Calculated properties

r2SCAN meta-GGA gives molybdenum diarsenide (C2/m, #12) a Debye temperature Θ<sub>D</sub> from the average sound velocity of 443.3 K.
PET-OMat-S (machine-learned potential) gives KYSSe (R3m, #160) a K<sub>0</sub> of 40 GPa.
vdW-DF-cx gives ZrTiMo2Si2 (P4mm) a DOS within ~0.2 eV of E<sub>F</sub> of 0.657 states/eV per atom.
r2SCAN meta-GGA gives GaBAs<sub>2</sub> (R3m, #160) (pressure: 2.5 GPa) a cell volume per atom of 17.7 A^3/atom.